DFT results

Formula & Space group & Method & Result \\
\hline
K₃Ce₂TmS₆ & C2/m & r²SCAN+rVV10 & total magnetic moment without the Tm 4f contribution 0.00 μB per formula unit \\
Li₂CeTmSe₄ & P2/m & r²SCAN & total magnetic moment without the Tm 4f contribution 1 μB per formula unit; magnetization μ_0M (Tm-4f moments not included) 0.061 T \\
Ce4Tm11S22 & C2/m & r²SCAN & total magnetic moment without the Tm 4f contribution 0.00 μB per formula unit \\
CeTm3S6 & P21/m & r²SCAN & total magnetic moment without the Tm 4f contribution 0.00 μB per formula unit \\
Cs₂GdTmS₄ & P3̄m1 & r²SCAN+rVV10 & total magnetic moment without the Tm 4f contribution 0.00 μB per formula unit \\